First-principles data

bare C54-phase TiSi2(001), reaction [C4H7O]* + Ru(tmm)(CO)3 → [C4H7O]Ru(tmm)(CO)2* + CO (Ru(tmm)(CO)3 = tricarbonyl(trimethylenemethane)ruthenium) at a full inhibitor layer of butanal (bound by butanal → C4H7O* + H*; 3.8 per nm²), less one molecule per cell,, 1.57 nm² cell; r2SCAN+rVV10 (remark: a spectator ligand has slipped on or left its metal; the slab has a lower form); reacting Ru-O distance at the transition state: 3.00 Å; reacting Ru-C distance at the transition state: 2.73 Å
single K atom on a pristine 2D InSe sheet, one monolayer thick and freestanding; rev-vdW-DF2 on r2SCAN+rVV10 geometries (remark: not checked against measurements); barrier to pass through the sheet from where it lands: 2.73 eV
gas-phase ion-pair formation e⁻ + ZrCp(NH2) → Zr(NH2)⁺ + Cp⁻ + e⁻; PBE0-D3(BJ)//ωB97X-D3(BJ) (remark: not checked against measurements); thermochemical threshold energy at 0 K: 8.81 eV
gaseous TeHBr⁺, doublet, cation of: bromohydridotellurium; ωB97X-D3(BJ); zero-point energy: 0.198 eV
C adlayer on the Mo(111) surface, 1.2 nm² cell; rev-vdW-DF2; work function (0.8 per nm²): 4.30 eV; mean Bader charge per adsorbate (0.8 per nm²): -1.20 e
pristine Ru(0001) vs. AlN(0001) (top Al layer capped with 75% NH2 and 25% NH3), initial uptake of bis(ethylcyclopentadienyl)ruthenium after the inhibitor butanal (100 Pa; a full layer wherever it stays), precursor at 10 Pa; transition-state theory on optB88-vdW//r2SCAN+rVV10 (no better than guessing on published processes) (remark: r2SCAN+rVV10 missed its lab check on sticking probabilities; first steps on ideal surfaces, not a film's selectivity; this approach missed its lab check on selectivity; uptake on AlN is rough; uptake on Ru(0001) is rough); log10 of the uptake rate on Ru(0001) over that on AlN (150 °C): 21.4; log10 of the uptake rate on Ru(0001) over that on AlN (250 °C): 17.1; log10 of the uptake rate on Ru(0001) over that on AlN (350 °C): 14.2
bare TiN(100), ordered monolayer of the phosphonic acid C12H11O3P (R-PO(OH)2 → RPO3H* + ½ H2, R = biphenyl-4-yl), 3.74 molecules per nm², 1 per cell; optB88-vdW on rev-vdW-DF2 geometries (remark: not checked against measurements; noisy by about 0.05 eV); work function of the uncoated surface: 3.20 eV
HF* → F* + H* on F-precovered Ru(0001) (9.8 F atoms/nm²), 1.02 nm² cell; RPBE//rev-vdW-DF2 (remark: the barrier may be too high, as the path starts above the reactants' lowest state; the layer rearranges into a higher form than its reference, and a lower one may exist); reverse activation barrier from the separately adsorbed products: 1.07 eV; energy of the transition state relative to the gas-phase reactant: 1.40 eV